DFT results

HISS gives an As dangling bond (backed by two Ga and one In) near the interface of Al2O3 on In0.5Ga0.5As(110) (0.6 Å into the In0.5Ga0.5As from interface 1, the upper (110) face of In0.5Ga0.5As against Al2O3) (remark: one site in one model; shallow levels aren't counted; the defect moves or rebonds away from this site; a charge may be bound only by the small cell) a stable charge with the Fermi level at the VBM of In0.5Ga0.5As of 0.00 e and a stable charge with the Fermi level at the CBM of In0.5Ga0.5As of -1 e.